Simulation summary

B2 RuAl (Pm-3m), (210) surface by r²SCAN -> specific surface energy 2.69 J/m^2
Al2 Au6 In1(11$\bar{1}$) surface (No. 15) by r²SCAN -> specific surface energy 0.80 J/m^2
Ca1 O4 S1(110) surface (No. 141) by r²SCAN -> specific surface energy 0.56 J/m^2
Ag16 B8 Ga7 In1 Se32(110) surface (No. 82) by r²SCAN -> specific surface energy 0.29 J/m^2
B16 Hf1 W15(331) surface (No. 5) by r²SCAN -> specific surface energy 2.64 J/m^2
Ta2NbRe (Fm-3m), (110) surface by r²SCAN -> specific surface energy 2.80 J/m^2
Mg3 Mn1 Te4(113) surface (No. 115) by r²SCAN+rVV10 -> specific surface energy 0.54 J/m^2
TaNb7 (I4/mmm), (104) surface by r²SCAN -> specific surface energy 2.57 J/m^2